According to PW91, the point defect B_Ge in monoclinic SnGeSiN4 [No. 11] (25% B-doped) has a total spin magnetic moment of the cell of 1 μ_B and a maximum spin magnetic moment on a single atom of 0.156 μ_B.